Calculated properties

N2H4 adsorbed on Ru(0001) precovered with 1.9 acac per nm², 1.59 nm² cell, acac: acetylacetonate; r2SCAN+rVV10//rev-vdW-DF2 (remark: the same calculation in rev-vdW-DF2 missed its lab check on clean surfaces; the clean surface's cell may differ in width); change in adsorbate binding energy from the clean surface (positive = weakened, negative = strengthened) -0.59 eV
H2(ads) on CO-precovered Mo(110) with a CO areal density of 12.5 × 10^14 cm⁻², 1.12 nm² surface supercell; RPBE//rev-vdW-DF2 (remark: the same calculation in rev-vdW-DF2 missed its lab check on clean surfaces; it may split as it lands; it binds differently on the clean surface); change in adsorbate binding energy from the clean surface (positive = weakened, negative = strengthened) 0.21 eV